Simulation summary

[DFT-PBEsol] Ba₂SiTe₄ (P2₁/m), substitutional strontium on the barium site (Sr_Ba) (site 2 of 2), substituted fraction x = 1/8: substitutional energy = 0.45 eV
[DFT-HSE06] Mo4Cr3 (Cmmm), W substituting for Mo (14-fold site), 1 in 16: substitutional energy = 0.07 eV
[PET-OMat-S (machine-learned potential)] MgCd2ZnO4 (Cm), In substituting for Mg (site 1 of 2), 1 in 4: substitutional energy = 2.49 eV
[PET-OMAD-S (machine-learned potential)] TaSnSe₂ (tantalum tin selenide) (P6̄m2), substitutional antimony on the tin site (Sb_Sn), substituted fraction x = 1/9: substitutional energy = 0.30 eV
[DFT-HSE06] Sc3Zr5N8 (R-3m), O substituting for N (next to 3 Sc and 3 Zr), 1 in 16: substitutional energy = -1.66 eV
[DFT-PBEsol] CaNi₂Cu₄ intermetallic (I4/mmm), substitutional gold on the nickel site (Au_Ni), substituted fraction x = 1/8: substitutional energy = -0.47 eV
[DFT-r2SCAN] V₂Ir₃Al intermetallic (P4/mmm), substitutional zinc on the aluminum site (Zn_Al), substituted fraction x = 1/4: substitutional energy = 1.36 eV
[DFT-HSE06] La₂CuSbS₅ (Ima2), substitutional bismuth on the antimony site (Bi_Sb), substituted fraction x = 1/4: substitutional energy = 0.05 eV
[MS1] Hf₂ZrIrAu₂Al₃ (Amm2), substitutional sodium on the zirconium site (Na_Zr), substituted fraction x = 1/4 (remark: doubtful: it includes the strain energy of another functional's geometry): substitutional energy = 2.48 eV
[DFT-PBEsol] T′-La2CuO4 (I4/mmm), Sb substituting for Cu, 1 in 5: substitutional energy = -0.72 eV
[DFT-PBEsol] Mg₃Y₃RhCuZn (P3), substitutional zirconium on the yttrium site (Zr_Y), substituted fraction x = 1/9: substitutional energy = 0.47 eV
[DFT (LDA)] Zr₆N₅ (zirconium nitride) (C2/m), substitutional fluorine on the nitrogen site (F_N) (site 1 of 3), substituted fraction x = 1/15 (remark: doubtful: it includes the strain energy of another functional's geometry): substitutional energy = 1.10 eV
[DFT-HSE06] ZrV₄Mo intermetallic (F4̄3m), substitutional tantalum on the vanadium site (Ta_V), substituted fraction x = 1/16: substitutional energy = 0.26 eV
[DFT-PBEsol] chalcopyrite ZnSiAs₂ (I4̄2d), substitutional selenium on the zinc site (Se_Zn), substituted fraction x = 1/10: substitutional energy = 2.27 eV
[TM] Hf₂V₃Pt intermetallic (R3̄m), substitutional zinc on the platinum site (Zn_Pt), substituted fraction x = 1/4 (remark: doubtful: it includes the strain energy of another functional's geometry): substitutional energy = 2.28 eV
[DFT-HSE06] Hf5TaC4N2 (P-3m1), Zr substituting for Hf (site 3 of 3), 1 in 15: substitutional energy = -0.03 eV